Calculated properties

1. untwisted (0°) GaSe bilayer with AbbA BccB interlayer registry, under a normal load of 2 GPa, stacking sequence read from the bottom, uppercase = anion: optB86b-vdW (remark: not checked against measurements) dipole potential step (upper vacuum relative to lower vacuum) -40.3 mV, interlayer C-mode frequency (rigid-layer approximation) 19.7 cm-1, rigid-layer LBM frequency 36.5 cm-1, ⟨φ⟩_top − ⟨φ⟩_bottom (layer averages of the electrostatic potential at the atoms) -41.6 mV
2. the gas-phase oxidative addition Ir(Me-amd)(CO) + H2 → IrH2(Me-amd)(CO), Me-amd: N,N'-dimethylacetamidinate: ωB97M-V//ωB97X-D3(BJ) (remark: this method missed its lab check on activation energies; a lower saddle may exist) enthalpy of the singlet transition state for step 2 of 2 relative to the separated reactants at 298 K -121.0 kJ/mol
3. luzonite Ga3AlAs4 [P-43m], Ba on Al's site, an ordered alloy: DD-RSH-CAM (remark: this method missed its lab check on levels) emission FWHM at 300 K for electron capture in charge state 0 0.32 eV
4. clean Cu2O(111), C atom (bonded to O and Mo, and to Cu of the surface) of intact adsorbed Mo(CO)6, adsorption density 0.81 nm⁻²: HSE06 ΔSCF on r2SCAN+rVV10 geometries (remark: not checked against measurements; another termination may be more stable; the surface is metastable, as it has a lower form; partly dissociated, with a bond stretched by over 18%; includes a rearrangement of the slab; a bond of the surface opens; less sure, as electrons probably drifted into a level that the hole pulls down) C 1s XPS binding-energy shift w.r.t. C bonded to O and Mo in gas-phase hexacarbonylmolybdenum(0) -1.53 eV
5. zircon-type hafnium silicate, vanadium at the Hf position, charge -1, spin 1, about Cs symmetry, nucleus: V with 7 O at 2.01 to 2.28 Å, part of the defect and with the most spin: r2SCAN on HSE06 geometries (remark: transition-metal guests' couplings missed their lab check; the orbital term is left out, and may be large) isotropic ⁵¹V hyperfine coupling constant -126 MHz, vanadium-51 axial hyperfine parameter b (with A∥ = a + 2b) 34.4 MHz
6. ZrSi2 (zirconium disilicide) [Cmcm], vacancy-mediated Y diffusion, replacing Zr, paired with a vacancy on the Zr sublattice, axis lengths c < a < b, element-rich limits from the pure elements or spontaneous vacancy formation, ignoring other compounds: PBEsol on r2SCAN geometries (remark: the same calculation in r2SCAN missed its lab check; diffusion in real samples may be far faster) diffusion activation energy at the equilibrium vacancy concentration under Zr-rich conditions 8.84 eV, diffusion activation energy at the equilibrium vacancy concentration under Si-rich conditions 6.56 eV
7. monoclinic hafnia [P21/c], Mg at the Hf position adjacent to Cu in an interstitial position, charge +2, spin 1/2, about C1 symmetry, nucleus: O with 3 Hf at 2.05 to 2.14 Å, 2.64 Å from the atom with the most spin: HSE Fermi contact hyperfine coupling a_iso of ¹⁷O -11.4 MHz, anisotropic ¹⁷O hyperfine coupling constant b (A∥ = a + 2b) -13.6 MHz, ¹⁷O quadrupole coupling constant -1.17 MHz, η_EFG 0.84, local spin population from Voronoi analysis 0.077 electrons, integrated s spin density inside the atomic PAW sphere 0.002 electrons
8. amorphous ternary oxide containing indium and gallium in a mole ratio of 3 to 1, In atom (bonded to 6 O; 3.07 Å from the defect) at an O vacancy holding two H (charge +2; as one H on metal and a hydroxyl; the missing O was bonded to 3 In and 1 Ga; nearest metals In at 2.1 Å, Ga at 2.2 Å, In at 2.2 Å, In at 2.5 Å and In at 3.4 Å): LAK on r2SCAN geometries (remark: such values missed their lab check, which had only other elements; a learned potential made the glass) ¹¹⁵In NQCC (C_Q) -189 MHz